Computed values

[DFT (r2SCAN)] Sn diffusion along the Σ5 (310)[001] symmetric tilt grain boundary in fcc Rh (remark: this method missed its lab check): E_seg relative to the most stable bulk Rh site (negative = bound) = -0.52 eV